1. Mg4H2O5 [P-3m1], sheet, 1 layer: LDA calculated band gap E_g 2.7 eV